orthorhombic Mg3YLu2Co2Au (Amm2) was studied in PET-OMat-S (machine-learned potential), where its formation energy equals -0.30 eV per atom.
tetragonal Hf8Cr (I4/mmm) was studied in mBEEF (remark: doubtful: it includes the strain energy of another functional's geometry), where its formation energy equals 0.20 eV per atom.
Within r²SCAN, Sn4Ge2Se3Te3 (P2/m) is found to have a shortest distance from Te to its first shell of neighbours of 2.982 Å and a longest distance from Te to its first shell of neighbours of 3.170 Å.
CdRhSi2 (P4/nmm) was studied in r²SCAN+SOC, where its density of states within about 0.2 eV of the Fermi level equals 0.281 states/eV per atom.
1:2 ordered perovskite Ba3MgTa2O9 was studied in r²SCAN (remark: doubtful), where its hole mass (harmonic mean over directions) equals 1.313 m_e.
monoclinic TlInTe (C2/m) was studied in OFR2, where its density of states within about 0.2 eV of the Fermi level equals 0.116 states/eV per atom.
monoclinic Ba3Sr3Pb2SbGe3 (C2) was studied in r²SCAN, where its density of states within about 0.4 eV of the Fermi level equals 0.491 states/eV per atom, its shear modulus (Hill average) equals 20.79 GPa, its Young's modulus (Hill average) equals 51.27 GPa, its Poisson's ratio (Hill average) equals 0.233, its longitudinal speed of sound in a polycrystal equals 3.245 km/s and its transverse speed of sound in a polycrystal equals 1.915 km/s.
Within MS2, tetragonal CoNi2Zn (P4/mmm) is found to have a formation energy of -0.10 eV per atom.
Y2ZrIr3 (P4/mmm) (+1% biaxial strain in the (001) plane) was studied in DFT-LDA (remark: doubtful), where its density of states within about 0.2 eV of the Fermi level equals 0.583 states/eV per atom.
Within GGA-PBEsol, MgTi2Pt9 (P4/mmm) is found to have a lattice constant a of 3.902 Å, a lattice constant c of 11.69 Å, a density of 17.51 g/cm³ and a mean distance to the nearest neighbour of 2.713 Å.
Within WC, tetragonal Fe5Pt4Co (P4/mmm) is found to have a net magnetic moment of 1.78 μB per atom.
rhombohedral Na2LiCu3C6 (R32) was studied in HSE, where its volume equals 19.1 Å³ per atom.